Calculations on CrRuPt2 in P4/mmm, tetragonal with r2SCAN with spin–orbit coupling yield a μ₀H_a of 3.9 T, a dimensionless magnetic hardness (κ) of 2.41 and an upper limit of the energy product of 22 kJ/m³.
With r2SCAN with spin–orbit coupling, we obtain for CrNi5As in P4/mmm, tetragonal a μ₀H_a of 2.7 T.
Calculations on FeAl2 in Cmcm, orthorhombic with r2SCAN with spin–orbit coupling yield a μ₀H_a of 0.98 T.
Calculations on VMn5Ga2 in I4/mmm, tetragonal with r2SCAN with spin–orbit coupling yield a μ₀H_a of 1.0 T.